According to PBE0-D3(BJ), gaseous MoCl5(CO) has a total dipole moment of 0.36 D, a HOMO energy level of -7.69 eV, a computed HOMO–LUMO gap of 2.56 eV, a zero-point vibrational energy of 38.2 kJ mol⁻¹, a standard entropy S° at 298 K of 452 J/(mol K) and a harmonic wavenumber of the most intense infrared absorption of 377 cm⁻¹.

According to ωB97M-V without VV10//ωB97X-D3(BJ), gaseous BCl(PH3) (name: chloro(phosphine)boron) (remark: a ground state's spin is unsure) has a permanent electric dipole moment of 0.93 D.

At the ωB97M-V without VV10//ωB97X-D3(BJ) level, gaseous Mo(CO)(CNMe) (name: carbonyl(methyl isocyanide)molybdenum) (remark: a ground state's spin is unsure) shows a permanent electric dipole moment of 3.21 D.

At the PBE0-D3(BJ) level, gaseous ScCl3(NH3) shows a total dipole moment of 5.55 D, a HOMO energy level of -8.64 eV, a computed HOMO–LUMO gap of 7.05 eV, a zero-point vibrational energy of 110.4 kJ mol⁻¹, a standard entropy S° at 298 K of 392 J/(mol K) and a harmonic wavenumber of the most intense infrared absorption of 434 cm⁻¹.

At the PBE0-D3(BJ) level, gaseous MoF5(NEtMe) shows a total dipole moment of 6.27 D, a HOMO energy level of -8.33 eV, a computed HOMO–LUMO gap of 3.82 eV, a zero-point vibrational energy of 321.5 kJ mol⁻¹, a standard entropy S° at 298 K of 481 J/(mol K) and a harmonic wavenumber of the most intense infrared absorption of 700 cm⁻¹.

At the scalar-relativistic r²SCAN level, a single gas-phase pair of neutral Ni and Rb atoms (lowest state found, positive when the dipole vector (− to +) points toward Rb) shows a dipole moment function μ(R) at R = 1.2 Å of 3.59 D, a dipole moment function μ(R) at R = 1.3 Å of 3.99 D, a dipole moment function μ(R) at R = 1.4 Å of 4.37 D, a dipole moment function μ(R) at R = 1.5 Å of 4.71 D, a dipole moment function μ(R) at R = 1.6 Å of 5.02 D and a dipole moment function μ(R) at R = 1.8 Å of 5.52 D.

According to rev-vdW-DF2, gaseous C4H11ClSi (SMILES C[Si](C)(C)CCl) (from the crystal with space group Pna21, 4 formula units per primitive cell) has a dipole moment magnitude of 2.09 D, a lowest ω_harm of 66 cm⁻¹ and an average Si–C bond length of 1.884 Å.

According to ωB97M-V without VV10//ωB97X-D3(BJ), gaseous ZnEt(OEt) (name: ethoxo(ethyl)zinc) has a permanent electric dipole moment of 1.56 D.

According to ωB97M-V without VV10//ωB97X-D3(BJ), gaseous Ga(O2CH) (name: (formato)gallium) has a permanent electric dipole moment of 0.53 D.

According to PBE0-D3(BJ), gaseous ZrCpMe3 has a total dipole moment of 1.08 D, a HOMO energy level of -7.04 eV, a computed HOMO–LUMO gap of 6.19 eV, a zero-point vibrational energy of 488.2 kJ mol⁻¹, a standard entropy S° at 298 K of 486 J/(mol K) and a harmonic wavenumber of the most intense infrared absorption of 822 cm⁻¹.

According to PBE0-D3(BJ), gaseous Sn(OEt)4 has a total dipole moment of 0.01 D, a HOMO energy level of -7.68 eV, a computed HOMO–LUMO gap of 6.63 eV, a zero-point vibrational energy of 736.0 kJ mol⁻¹, a standard entropy S° at 298 K of 598 J/(mol K) and a harmonic wavenumber of the most intense infrared absorption of 1128 cm⁻¹.

According to PBE0-D3(BJ), gaseous ZrH2 (remark: a ground state's spin is unsure) has a total dipole moment of 2.51 D, a HOMO energy level of -5.07 eV, a computed HOMO–LUMO gap of 3.05 eV, a zero-point vibrational energy of 22.9 kJ mol⁻¹, a standard entropy S° at 298 K of 237 J/(mol K) and a harmonic wavenumber of the most intense infrared absorption of 1608 cm⁻¹.